We ran HSE06 on rhenium on the dysprosium site in Dy₂O₃ (Ia-3) (Wyckoff 8a site, 6-fold coordinated by O, mean neighbour distance 2.28 Å) and found that its d_min(Re–O), q = +4 is 1.88 Å, its off-center displacement of Re (charge state +4) is 0.00 Å, its d_min(Re–O), q = +3 is 1.93 Å, its off-center displacement of Re (charge state +3) is 0.00 Å, its d_min(Re–O), q = +2 is 1.97 Å and its off-center displacement of Re (charge state +2) is 0.00 Å. We ran HSE06 on rhenium on the zirconium site in HfZrO₄ (P-1) (ordered phase of the alloy) and found that its d_min(Re–O), q = +3 is 1.80 Å, its off-center displacement of Re (charge state +3) is 0.04 Å, its d_min(Re–O), q = +2 is 1.85 Å, its off-center displacement of Re (charge state +2) is 0.04 Å, its d_min(Re–O), q = +1 is 1.95 Å and its off-center displacement of Re (charge state +1) is 0.05 Å. When rhenium on the scandium site in C-type Sc₂O₃ (Wyckoff 8a site, 6-fold coordinated by O, mean neighbour distance 2.12 Å) is calculated with HSE06, the d_min(Re–O), q = -2 is 2.21 Å and the off-center displacement of Re (charge state -2) is 0.28 Å. When rhenium on the lithium site in ferroelectric LiNbO₃ (R3c) is calculated with DD-RSH-CAM, the d_min(Re–O), q = +3 is 2.01 Å, the off-center displacement of Re (charge state +3) is 0.19 Å, the d_min(Re–O), q = +2 is 2.03 Å, the off-center displacement of Re (charge state +2) is 0.37 Å, the d_min(Re–O), q = 0 is 2.09 Å and the off-center displacement of Re (charge state 0) is 0.44 Å.